DFT results

compound  space group  functional  remark  result
Cmc21 HfGeTe4(010) on Pnma Bi2S3(100)  -  r²SCAN+rVV10 with HSE06 band edges  -  valence offset (film less substrate) 1.25 eV; conduction offset (film less substrate) 0.271 eV
F-43m TaRuSb (110) on a Fd-3m Si (110) substrate  -  r²SCAN+rVV10  -  work of separation 2.71 J/m²; shortest distance across 2.48 Å; interface dipole -1.05 eV
GaN channel with an a-Si0.7Be0.3O1.7 dielectric  -  r²SCAN with hybrid band edges  a learned potential made the glass; this method failed a lab check: barrier for electrons  electron barrier 4.35 eV
Al2Si4O11 bilayer  -  r²SCAN+rVV10  this method failed a lab check: normal stiffness  normal stiffness 72.1 GPa/nm
Cmc21 K2S3 (010) with a Pm-3n Nb3Pt (100) overlayer  -  r²SCAN+rVV10 with HSE06 band edges  this method failed a lab check: a barrier's change between two metals on one substrate  electron barrier 0.422 eV; hole barrier 1.94 eV
SiGe (Ge fraction 0.65625)/Ge heterojunction (substrate: Si(110))  -  HSE06 + SOC  -  electron barrier from the first layer into the second 0.0133 eV; hole barrier from the first layer into the second -0.381 eV; calculated first layer's gap 0.541 eV; calculated second layer's gap 0.173 eV
Fm-3m Ag (100) on a Fddd RuGa2 (111) substrate  -  r²SCAN+rVV10  -  shortest distance across 2.49 Å; interface dipole -0.409 eV
Cmc21 Ge2ON2 (110) on a Pbca HfO2 (010) substrate  -  r²SCAN+rVV10  -  work of separation 2.66 J/m²; shortest distance across 1.77 Å; interface dipole -0.337 eV
Na2O (111) (antifluorite type)–Cd (0001) interface  -  r²SCAN+rVV10  -  spacing 2.75 Å
Pbcn Rh2O3 (100)/P63mc ZnO (11-20) heterojunction  -  r²SCAN+rVV10 with HSE06 band edges  -  valence offset (film less substrate) 1.14 eV; conduction offset (film less substrate) 1.18 eV
P4/nmm AcOCl (001)/Pm-3m SrZrO3 (100) heterojunction  -  r²SCAN+rVV10 with HSE06 band edges  -  valence offset (film less substrate) -1.10 eV; conduction offset (film less substrate) -0.253 eV
Pm-3m LiTl (100) on an I4/mcm Ba3SiO5 (001) substrate  -  r²SCAN+rVV10  this method failed a lab check: work of separation  work of separation 0.720 J/m²
Ga3AlP4  I-42m  r²SCAN+rVV10  -  volume 20.2 Å³ per atom
Cmc21 Si2N2O (110)/Pnma Sr3SiO (010) heterojunction  -  r²SCAN+rVV10 with HSE06 band edges  -  valence offset (film less substrate) -2.57 eV; conduction offset (film less substrate) 3.39 eV
I-42m Ag2BaGeS4 (100) with a Fm-3m Al (110) overlayer  -  r²SCAN+rVV10 with HSE06 band edges  this method failed a lab check: a barrier's change between two metals on one substrate  electron barrier 0.911 eV; hole barrier 0.715 eV
ML α-In2Se3 (tetrahedral In down)/Cr (110) interface  -  r²SCAN+rVV10 with HSE06 band edges  the sheet didn't stay whole; this method failed a lab check: a barrier's change between two contacts, against spectra  electron barrier 0.651 eV; hole barrier 0.886 eV